We ran PBE+D3 on MgZn3Te4 [Cm] and found that its hole effective mass (harmonic mean over directions) is 0.256 m_0.